Simulation summary

r2SCAN meta-GGA gives Rh at the Σ11 (332)[1-10] symmetric tilt grain boundary in bcc Mo (substituting for Mo 0.7 Å from the boundary plane, one solute atom per 0.93 nm²) (remark: this method missed its lab check) a segregation energy ΔE_seg from a bulk Mo substitutional site (negative if bound) of -1.63 eV.